Calculated properties

wurtzite CdS [P6₃mc]
functional: HSE06
calculated band-gap energy: 2.2 eV
experimental value: band gap 2.4 eV (bulk)

PbHgF₃ [I4/mmm]
functional: HSE06
calculated band-gap energy: 3.1 eV

Sr₂FeInO₅ [Ima2]
functional: r²SCAN
calculated band-gap energy: 2.2 eV

PtI4 [Fdd2]
functional: r2SCAN+rVV10
calculated band-gap energy: 0.0 eV